Calculated properties

We ran DFT-HSE06 on substitutional Se on the P site (Se_P) in tetragonal InAlP2 in No. 115 and found that its minimum Se–Al interatomic distance in charge state +1 is 2.53 angstrom and its displacement of Se from the lattice site in charge state +1 is 0.01 angstrom.